Computed values

1. Al$_3$Sc with 5% W substituted for Sc: our DFT code (PBE) γ$_{APB}$ (glide plane) 367 mJ/m², cross-slip plane antiphase boundary energy 233 mJ/m², relative change in unit-cell parameter caused by the solute -1.01 %
2. CuZn with 3.2% Be substituted for Zn: VASP (PBEsol), unrelaxed γ$_{APB}$ (glide plane) 129 mJ/m², cross-slip plane antiphase boundary energy 137 mJ/m², relative change in unit-cell parameter caused by the solute -0.369 %
3. RuAl with 2.8% Pt substituted for Ru: VASP (PBEsol), unrelaxed γ$_{APB}$ (glide plane) 1103 mJ/m², cross-slip plane antiphase boundary energy 1423 mJ/m², relative change in unit-cell parameter caused by the solute 0.0680 %
4. Al$_3$Li with 5.5% Be substituted for Li: PBE γ$_{APB}$ (glide plane) 72 mJ/m², cross-slip plane antiphase boundary energy 52 mJ/m², relative change in unit-cell parameter caused by the solute -0.709 %, ΔE for site exchange 0.00 eV
5. RuAl with 2.4% Ta substituted for Al: PBE γ$_{APB}$ (glide plane) 739 mJ/m², cross-slip plane antiphase boundary energy 1003 mJ/m², relative change in unit-cell parameter caused by the solute 0.311 %, ΔE for site exchange 3.45 eV